{"compound": "bare Cu(111) versus methylated amorphous SiO₂ (a model of SiOCH), with 2.8 Si-CH₃ and 1.4 OH per nm²", "system": "initial uptake of (diisopropylamino)silane after the inhibitor butanethiol (100 Pa; a full layer wherever it stays), gas-phase precursor at a pressure of 10 Pa", "method": "transition-state theory on r2SCAN+rVV10 (no better than guessing on published processes)", "remark": "this method missed its lab check on sticking probabilities; first steps on ideal surfaces, not a film's selectivity; one patch of a glass that a learned potential made; the slab may have a lower form; this approach missed its lab check on selectivity; uptake on Cu(111) is rough", "log10 of the uptake rate on Cu(111) over that on SiOCH (150 °C)": -41.2, "log10 of the uptake rate on Cu(111) over that on SiOCH (250 °C)": -33.1}